{"compound": "Fe4B3", "space_group": "C2/c, no. 15", "method": "PBEsol", "formation energy [eV per atom]": -0.39}
{"compound": "Mg2Pt3Al", "space_group": "Cmmm, no. 65", "method": "HSE06", "remark": "doubtful: it includes the strain energy of another functional's geometry", "formation energy [eV per atom]": -1.09}
{"compound": "barium zinc oxide (BaZnO2)", "space_group": "Pna21, no. 33", "method": "r2SCAN", "formation energy [eV per atom]": -2.18}
{"compound": "CrFe5Ni6", "space_group": "C2/m", "method": "PET-OMat-S (machine-learned potential)", "formation energy [eV per atom]": -0.04}
{"compound": "Zr4Pt4SnGeSi2", "space_group": "Pm, no. 6", "method": "r2SCAN", "formation energy [eV per atom]": -1.13}
{"compound": "Tl2ZrBr6", "space_group": "C2/m, no. 12", "method": "r2SCAN", "formation energy [eV per atom]": -1.51}
{"compound": "Hg3Zn3SeS3Te2", "space_group": "Cm, no. 8", "method": "HSE06", "formation energy [eV per atom]": -0.47}
{"compound": "CdHg2Te3", "space_group": "Pmm2, no. 25", "method": "vdW-DF3-opt2", "remark": "doubtful: it includes the strain energy of another functional's geometry", "formation energy [eV per atom]": -0.16}